Mg3SeO6 (space group R-3)
functional: r2SCAN
average vibrational frequency of the magnesium atoms: 329 cm⁻¹
average vibrational frequency of the selenium atoms: 344 cm⁻¹
average vibrational frequency of the oxygen atoms: 487 cm⁻¹

hexagonal BaReH9 (space group P6_3/mmc)
functional: r2SCAN
average vibrational frequency of the barium atoms: 79 cm⁻¹
average vibrational frequency of the rhenium atoms: 127 cm⁻¹
average vibrational frequency of the hydrogen atoms: 1162 cm⁻¹

monoclinic Zn3(AsO4)2 (space group P2_1/c)
functional: r2SCAN
average vibrational frequency of the zinc atoms: 174 cm⁻¹
average vibrational frequency of the arsenic atoms: 330 cm⁻¹
average vibrational frequency of the oxygen atoms: 462 cm⁻¹

orthorhombic BaZnMnSe3 (space group Cmcm)
functional: r2SCAN+rVV10
average vibrational frequency of the barium atoms: 81 cm⁻¹
average vibrational frequency of the zinc atoms: 148 cm⁻¹
average vibrational frequency of the manganese atoms: 116 cm⁻¹
average vibrational frequency of the selenium atoms: 130 cm⁻¹

hexagonal CsTlY2S4 (space group P-6m2)
functional: r2SCAN+rVV10
average vibrational frequency of the cesium atoms: 69 cm⁻¹
average vibrational frequency of the thallium atoms: 44 cm⁻¹
average vibrational frequency of the yttrium atoms: 147 cm⁻¹
average vibrational frequency of the sulfur atoms: 215 cm⁻¹

triclinic LiPbP3O9 (space group P-1)
functional: r2SCAN
average vibrational frequency of the lithium atoms: 332 cm⁻¹
average vibrational frequency of the lead atoms: 72 cm⁻¹
average vibrational frequency of the phosphorus atoms: 632 cm⁻¹
average vibrational frequency of the oxygen atoms: 514 cm⁻¹

orthorhombic AgCrSnSe4 (space group Imma)
functional: r2SCAN
average vibrational frequency of the silver atoms: 85 cm⁻¹
average vibrational frequency of the chromium atoms: 213 cm⁻¹
average vibrational frequency of the tin atoms: 126 cm⁻¹
average vibrational frequency of the selenium atoms: 151 cm⁻¹

RbCeS2 (space group R-3m)
functional: r2SCAN+rVV10
average vibrational frequency of the rubidium atoms: 82 cm⁻¹
average vibrational frequency of the cerium atoms: 113 cm⁻¹
average vibrational frequency of the sulfur atoms: 199 cm⁻¹